Simulation summary

Within r²SCAN+rVV10, the reaction Ga-O + H2 → Ga-H + H-O of one molecule with one Ga-O bond in a-Ga₂O₃ (for one 1.79 Å Ga–O bond chosen for its low-energy transition state, attacked Ga coordinated by 4 O, leaving O by 2 Ga, Ga–O–Ga angle 103°) (remark: a learned potential made the glass; other bonds change too; includes a lasting rearrangement of the glass) is found to have a ΔE_ZPE (free gas + empty glass → pre-reactive complex) of 0.06 eV. amorphous Ta₃₉Al₁₄N₄₇ with one added Na atom (largest-void insertion with ionic relaxation, mean of the per-site values) was studied in RPBE on r²SCAN geometries (remark: the same calculation in r2SCAN missed its lab check; a learned potential made the glass; other atoms move most in some hops; single hops understate the barrier to diffusion), where its minimum migration energy for one hop equals 1.51 eV and its solution energy at the easiest hop's saddle against bulk Na equals 2.75 eV. Within r²SCAN ΔSCF on r²SCAN+rVV10 geometries, a surface Mg atom (bonded to 5 O, and to O of the adsorbate; 0.1 Å above the adsorbate-free surface's top heavy atom) beside intact adsorbed hexafluoroacetylacetone (enol) on MgO(100) (clean surface) (surface concentration Γ = 0.71 nm⁻²) (remark: its lab check passed, but had no case like this; its calibration, in a metal, may not carry over; at best metastable, as a reacted form is lower; a bond of the surface opens) is found to have a Mg 2p3/2 core ionization energy (relative to the vacuum level of the surface with no adsorbate, calibrated using one experimental peak) of 53.76 eV. Within PBEsol ΔSCF on r²SCAN+rVV10 geometries, a C atom (bonded to H and 2 C; one of 4 alike) of intact adsorbed ZrCp(NMe2)3 on clean β-Si₃N₄(0001) surface (surface concentration Γ = 0.67 nm⁻²) (remark: its lab check passed, but had no case like this; the surface is metastable, as it has a lower form; partly dissociated, with a bond stretched by over 18%) is found to have a C 1s core ionization energy (relative to the vacuum level of the surface with no adsorbate, calibrated using one experimental peak) of 289.12 eV.